Simulation summary

| formula | space group | system | theory | remark | result |
|---|---|---|---|---|---|
| NaCaAs | F-43m | at the lattice parameters of NaCaP | LDA | doubtful | directional harmonic mean hole mass ⟨1/m_h*⟩⁻¹ 3.101 m_0 |
| C14H8O2 | P21/c | at 1.5 GPa | rev-vdW-DF2 | doubtful | directional harmonic mean hole mass ⟨1/m_h*⟩⁻¹ 5.124 m_0 |
| Ba3As2S8 | P-3m1 | - | PBEsol | doubtful | directional harmonic mean hole mass ⟨1/m_h*⟩⁻¹ 0.651 m_0 |
| β-V2O5 | P21/m | +3% uniaxial strain along [010], other dimensions held | r2SCAN+D3(BJ) | - | directional harmonic mean hole mass ⟨1/m_h*⟩⁻¹ 2.367 m_0; strain energy 7.972 meV per atom; uniaxial stress (+ tensile, − compressive) 8.008 GPa |
| Rb2LiAuH6 | I4/mmm | +1% strain along [100], no Poisson relaxation | r²SCAN | doubtful | directional harmonic mean hole mass ⟨1/m_h*⟩⁻¹ 0.886 m_0 |
| C11H24Cl6Al2Te2 | P-1 | - | LDA | - | directional harmonic mean hole mass ⟨1/m_h*⟩⁻¹ 8.867 m_0 |
| KLaHfTiO6 | F-43m | - | TASK | doubtful | directional harmonic mean hole mass ⟨1/m_h*⟩⁻¹ 1.352 m_0 |
| CsKGe2As2 | P3m1 | - | LDA | doubtful: the gap is so narrow that the bands may be inverted | directional harmonic mean hole mass ⟨1/m_h*⟩⁻¹ 0.200 m_0 |